First-principles data

Within PET-OMAD-S (machine-learned potential), CTi₂ in R-3m is found to have a volume of 12.9 Å³ per atom.
Within vdW-DF, the fluorite-type CoSi₂(111) surface in Fm-3m (12.4 Å film) is found to have a theoretical band gap of 0.00 eV.
Within PBE+D3, the neutral point defect Va_F in perovskite F₃KMg (40-atom cell) (remark: doubtful) is found to have a net spin moment of the cell of 0.000 μB and a largest spin moment on one atom of 0.000 μB.
BaSrTi2O6 in I4mm was studied in optB88-vdW, where its theoretical widest gap near the Fermi level equals 1.841 eV and its theoretical gap between filled and empty levels equals 1.841 eV. Measurements on Ba0.5Sr0.5TiO3 (alloy, Pm-3m) find an optical gap of 3.2 eV (film, spin-coated at 8000 rpm on Si, annealed at 850 C, Tauc plot from reflectance).
the Al₂N₃Y(100) surface in P2₁/m (16.7 Å film) was studied in DFT (PBE), where its theoretical band gap equals 0.00 eV.
An atomically thin sheet of CdI2-type I₂Mg in P-3m1 (1 layer) was studied in r2SCAN+D3(BJ), where its theoretical band gap equals 4.29 eV.
the Al₆As₃P₂Sb(010) surface in Cm (18.1 Å film) was studied in HSE06@PBE, where its ionization potential equals 5.49 eV.
Within DFT-LDA, the Al₂As₅GaIn₂(11-20) surface in R3m (6.3 Å film) (remark: doubtful: it includes the strain energy of another functional's geometry) is found to have a surface energy of 0.77 J/m².
An atomically thin sheet of beta-H₂NiO₂ (1 layer) was studied in r2SCAN+rVV10, where its hole mass (harmonic mean over directions) equals 1.158 m_e and its largest spin moment on one atom equals 1.687 μB.
the AgY(110) surface in Pm-3m (15.2 Å film) was studied in DFT (r2SCAN), where its density of states within about 0.2 eV of the Fermi level equals 0.782 states/eV per atom.
Within DFT (PBE), a (110) film of NiAl (about 12 Å thick, with Cu for the outermost Al) is found to have a mean distance to the nearest neighbour of 2.449 Å, a height between the outermost atoms of 10.13 Å and a distance from a replaced site to the nearest atom of the rest of the film of 2.500 Å.
The neutral point defect Va_P (site 2 of 3) in AlAsGa₃P₃ in R3m (32-atom cell) was studied in DFT (PBE), where its theoretical gap between filled and empty levels equals 0.000 eV.
Within DFT-LDA, an atomically thin sheet of SSe₅SnTaZr is found to have a density of states within about 0.4 eV of the Fermi level of 0.302 states/eV per atom.
BaOPbSr₂ in P4/mmm was studied in MACE-MPA-0 (machine-learned potential), where its transverse speed of sound in a polycrystal equals 2.184 km/s and its elastic Debye temperature equals 231.3 K.
Br₇ClHfZr in P1 was studied in DFT-LDA (remark: doubtful), where its mean electron mass equals 4.74 electron masses.
Within PET-OMat-S (machine-learned potential), Ge₂N₈SiSnZn₄ in P1 is found to have a transverse speed of sound in a polycrystal of 3.942 km/s and an elastic Debye temperature of 570.5 K.